We ran r2SCAN+rVV10 on one Co atom on free-standing single-layer h-BN with a one-ring hole of six atoms, mono-H-terminated at its 6 rim atoms (remark: not checked against measurements; assumes that the spin changes freely) and found that its barrier to pass through the sheet from where it lands is 0.55 eV.
We ran RPBE ΔSCF on r2SCAN+rVV10 geometries on an N atom (in C9H17HfN2; bonded to 2 C and Hf, and to Mo of the surface) of reacted HfCp(NMe2)3 (split into C9H17HfN2 (on Mo and O) and C2H6N (on Mo)) on Mo(110) surface with a 1/2 ML (2×1) oxygen overlayer in threefold sites (surface coverage 0.89 nm⁻²) (remark: not checked against measurements; other products may be lower) and found that its core-level N 1s binding-energy shift (relative to N bonded to 2 C and Hf in gaseous HfCp(NMe2)3, after adding the adsorbate-free surface's work function) is 0.23 eV.
We ran DFT-HSE06 on LuPdGa (space group Pnma) (r2SCAN structure, axes b < a < c) and found that its product ρλ of resistivity and mean free path (constant mean free path, along a) is 11.1 ×10⁻¹⁶ Ω m², its product ρλ of resistivity and mean free path (constant mean free path, along b) is 12.9 ×10⁻¹⁶ Ω m², its product ρλ of resistivity and mean free path (constant mean free path, along c) is 22.1 ×10⁻¹⁶ Ω m² and its product ρλ of resistivity and mean free path (constant mean free path, from the conductivity's mean over directions) is 14.1 ×10⁻¹⁶ Ω m².
We ran HISS on a Si dangling bond (backed by three O) near the interface of SiO2 on Si(001) (model 3) (3.6 Å into the amorphous SiO2 from interface 2) (remark: one site in one model; the same calculation in HSE06 missed its lab check) and found that its effective correlation energy U (charge 0) is 1.99 eV.
When the reaction SiCl3F* → SiCl2F* + Cl* on Si-terminated NbSi2(10-12) is calculated with r2SCAN+rVV10//rev-vdW-DF2 (remark: not checked against measurements), the reaction energy (each species adsorbed separately) is -1.03 eV.
We ran PBE0-D3(BJ)/SMD//B3LYP-D4 with no outer waters on the aqueous conversion of [Zn(CHO2)(H2O)5]⁺ (octahedral, singlet, ligand bound by 1 carboxyl O) to [Zn(CHO2)(H2O)4]⁺ (octahedral, singlet, ligand bound by 2 carboxyl O) (balanced by liquid water; ligand, in any protonation state: formate) (remark: not checked against measurements) and found that its standard Gibbs energy change at 25 °C is 5.1 kJ/mol.
When an O atom (of a hydroxyl; neighbours In at 2.17 Å (which has 6 O), In at 2.24 Å (6 O), In at 2.28 Å (6 O); H at 0.988 Å; 0.99 Å from the defect) at interstitial H (charge +1; as a hydroxyl; nearest metals In at 2.3 Å, Ga at 2.6 Å, In at 2.6 Å, In at 2.7 Å and Ga at 2.9 Å) in amorphous multicomponent oxide with In, Ga and Zn cations in a mole ratio of 2:2:1 (1 eV broadening applied, energy calibrant: measured ZnO peak) is calculated with LAK with a full core hole on r2SCAN geometries (remark: such values missed their lab check; a learned potential made the glass), the onset of the O K-edge absorption (where the cross-section reaches 0.25 Mb) is 533.33 eV, the centroid of the O K-edge absorption (over 528 to 548 eV) is 539.36 eV, the peak energy of the O K-edge absorption (1st of 2 peaks) is 535.1 eV and the peak energy of the O K-edge absorption (2nd of 2 peaks) is 539.5 eV.
We ran B3LYP-D4/C-PCM on the solute Si(NH2)F2-NH2 in liquid H2O (reactant, before attack at the bond written as a dash) and found that its Si-N distance (bond to the leaving group) is 1.676 Å.
We ran PBE0-D3(BJ) on the gas-phase reaction PH2(NHtBu) → PH2 + NHtBu (remark: not checked against measurements) and found that its bond dissociation enthalpy at 298 K is 292.4 kJ/mol and its reaction entropy at 298 K and 1 bar is 174 J/(mol K).
When the aqueous oxidation of the Si-Si bond of SiH(OH)2-SiH3 (a cluster model of silicon) by HO2⁻ (3 further explicit waters, etchant at 1 mol/L, multistep oxidation) is calculated with ωB97M-V/SMD//B3LYP-D4 (remark: this method missed its lab check), the electronic energy of the reactant complex relative to the separated reactants is -76.0 kJ/mol, the electronic energy of the first transition state relative to the separated reactants (Si-O forms) is -58.0 kJ/mol, the electronic energy of the intermediate relative to the separated reactants (adduct) is -72.7 kJ/mol, the electronic energy of the second transition state relative to the separated reactants (Si-O forms, Si-Si breaks, O-O breaks and H transfer) is -46.5 kJ/mol and the electronic energy of the product complex relative to the separated reactants is -628.5 kJ/mol.
When the reaction N-H* + Ru(PhEt)(Et-chd) → N-Ru(Et-chd)(PhEt·H)* (Ru(PhEt)(Et-chd) = (1-ethyl-1,4-cyclohexadiene)(ethylbenzene)ruthenium) at a full inhibitor layer of acetic acid (bound by AcOH + NH2* → C2H3O2* + NH3; 4.3 per nm²) on a-Si3N4 slab terminated by NH2 (4.3 nm⁻²) and NH (4.3 nm⁻²) (1.16 nm² supercell) is calculated with r2SCAN+rVV10 (remark: one patch of a glass that a learned potential made; the slab has a lower form), the Bader charge of the reacting N atom at the transition state is -2.06 e, the Bader charge of the reacting H atom at the transition state is -0.04 e, the Bader charge of the reacting Ru atom at the transition state is 0.84 e and the Bader charge of the reacting C atom at the transition state is -0.08 e.
When a surface Ru atom (bonded to H, O and 9 Ru, and to Si of the adsorbate; 1.0 Å below the adsorbate-free surface's top heavy atom; one of 2 alike) beside reacted SiH3(NMe2) (split into C2H7NSi (on Ru) and 2 × H (on Ru)) on Ru(0001), with a quarter layer of O in hcp hollows (2×2) (coverage 0.99 per nm²) is calculated with RPBE ΔSCF on r2SCAN+rVV10 geometries (remark: its lab check passed, but had no case like this; other products may be lower), the core-level Ru 3d5/2 binding energy (from the Fermi level, calibrated to one measured line) is 279.96 eV and the core-level Ru 3d5/2 binding-energy shift (relative to the substrate's own line) is -0.04 eV.
When an O atom (bonded to 1 In and 3 Zn; 3.35 Å from the defect) at an O vacancy holding two H (charge +2; as one H on metal and a hydroxyl; the missing O was bonded to 2 In and 1 Zn; nearest metals In at 2.1 Å, In at 2.1 Å, Zn at 2.6 Å, Zn at 3.6 Å and Zn at 3.6 Å) in low-density a-InGaZnO4 (ρ = 5.53 g/cm³) is calculated with HSE06 on r2SCAN geometries (remark: such values missed their lab check; a learned potential made the glass; the sign means little, as η is near 1), the quadrupole coupling C_Q of ¹⁷O is 2.90 MHz.
When the gas-phase dissociative ionization e⁻ + SiMeF2 → SiMeF + F⁺ + 2 e⁻ is calculated with CCSD(T)//ωB97X-D3(BJ) (remark: not checked against measurements), the thermochemical threshold energy at 0 K is 22.50 eV.
We ran PW6B95-D3(BJ)//ωB97X-D3(BJ) on the product complex of the gas-phase ligand exchange MoCl5 + SiH(CH3)3 → MoHCl4 + SiCl(CH3)3 (doublet) (remark: not checked against measurements) and found that its enthalpy at 298 K relative to the separated reactants is -82.0 kJ/mol.
We ran PBEsol on HSE06 geometries on the vacancy-H pair (v_Si–H_i) in c-Si (charge 0, spin 1/2, about Cs symmetry, nucleus: Si with 4 Si at 2.35 to 2.36 Å, 5.89 Å from the atom with the most spin) and found that its net spin on the atom (in its Voronoi cell) is 0.016 electrons.
We ran binary-encounter-Bethe (BEB) theory on Hartree-Fock orbitals with an ωB97M-V threshold on gaseous CH2SiMe3 (name: trimethylsilylmethyl radical) (remark: not checked against measurements) and found that its electron energy at the peak of the ionization cross section is 71 eV.
When the N-Si pair (NO–SiZr) in monoclinic ZrO2 (space group P2_1/c) (charge +3, on the O site with 3 Zr at 2.05 to 2.16 Å, atom: Zr with 6 O at 2.03 to 2.23 Å and 1 N at 2.57 Å, 2.2 Å from the defect) is calculated with HSE06 ΔSCF on r2SCAN geometries (remark: such values missed their lab check, which had only other elements), the core-level Zr 3d binding-energy shift (relative to the perfect crystal) is 0.64 eV.
When the gas-phase dissociative electron attachment e⁻ + InMe(NH3) → In(NH3) + CH3⁻ is calculated with ωB97M-V//ωB97X-D3(BJ) (remark: not checked against measurements), the thermochemical threshold energy at 0 K is 2.25 eV.
We ran rev-vdW-DF2 on the reaction Ta(Cp)* → Ta(cyclo[CCHCHCHCH])* + H* on Al-terminated Al3Ta(110) (remark: this method missed its lab check) and found that its activation barrier from the adsorbed reactant is 1.74 eV.
We ran DFT-r2SCAN on the polar Pca2₁ phase of ZrO2 with 12.5 cat.% In and 12.5 cat.% Nb (fully relaxed (zero stress), one Zr24In4Nb4O64 SQS realization, single ferroelectric domain, Voigt axes 1 ∥ long lattice vector and 3 ∥ P counted from fluorite) (remark: not checked against measurements) and found that its piezoelectric constant e33 is -1.90 C/m², its piezoelectric constant e31 is -3.33 C/m², its piezoelectric constant e32 is -2.28 C/m², its piezoelectric constant e15 is -0.49 C/m² and its piezoelectric constant e24 is 0.71 C/m².
We ran r2SCAN + Boltzmann transport on B31 RhSi (remark: this method missed its lab check) and found that its phonon-limited resistivity at 295 K (along a) is 244 μΩ cm, its phonon-limited resistivity at 295 K (along b) is 24.0 μΩ cm, its phonon-limited resistivity at 295 K (along c) is 65.1 μΩ cm and its phonon-limited resistivity at 295 K (averaged over directions) is 49.1 μΩ cm.
When Cu segregant at the N-terminated Ru(0001)/TiN(111) coincidence interface (A = 1.01 nm² per solute, coincidence lattice of 16:13 surface meshes, azimuthal rotation 13.9°, TiN strained by 0.3% and 0.3%) is calculated with DFT-PBEsol (remark: the same calculation in r2SCAN missed its lab check; an idealized interface, with no sites tried inside the TiN), the Rice-Wang change in the work of separation per solute atom (negative if embrittling) (solute on the TiN fracture surface) is -0.58 eV.
We ran r2SCAN-D4//ωB97X-D3(BJ) on the NCO⁺ + In(NCO)2 + 2e⁻ fragmentation channel of gas-phase In(NCO)3 under electron impact (remark: not checked against measurements) and found that its thermochemical threshold energy at 0 K is 15.03 eV.